{"compound": "potassium tetratitanate", "space_group": "C2/m", "method": "r2SCAN", "remark": "doubtful", "hole eff. mass (directional harmonic avg.) [mₑ]": 5.036}
{"compound": "PuCo3", "space_group": "R-3m", "system": "+0.5% biaxial strain in the (0001) plane", "method": "PBEsol", "remark": "doubtful", "cell volume per atom [A^3/atom]": 13}